DFT results

Calculations on Y2NiCuC in P4/mmm with DFT-r2SCAN yield a 4d-projected local density of states at the Fermi level per eV per yttrium atom of 0.67, a 3d-projected local density of states at the Fermi level per eV per nickel atom of 0.68, a 3d-projected local density of states at the Fermi level per eV per copper atom of 0.061 and a 2p-projected local density of states at the Fermi level per eV per carbon atom of 0.33.
With DFT-r2SCAN, we obtain for Li6Ho(BO3)3 in P21/c a hole effective mass along the b axis of 1.2 mₑ, a hole effective mass at 11° from the normal to the bc plane of 3.6 mₑ and an effective mass of holes at 11° to the c-axis of 4.2 mₑ.
With DFT-r2SCAN, we obtain for Er$_{5}$Au$_{2}$Sb in I4/mcm, no. 140 an electronic density of states N(E$_{F}$) with SO coupling of 0.77 per eV per atom.
With DFT-r2SCAN, we obtain for NaH$_{3}$Se$_{2}$O$_{6}$ in P2$_{1}$/c, no. 14 a bulk modulus B of 22 GPa.